First-principles data

Formula	Symmetry	Method	Remark	Result
Ti4ZrFe5	P4/mmm	LDA	-	cell volume per atom 13 A^3/atom
Y6WO12	R-3	B3PW91	-	calculated minimum vertical band gap 4.847 eV
Y3Sc3Ga2N8	R3m	PET-OMat-S (machine-learned potential)	-	bulk elastic modulus 175 GPa
TaRuCo2	P4/mmm	r2SCAN	without LO-TO splitting	highest phonon wavenumber at q = 0 (without LO–TO splitting) 244 cm⁻¹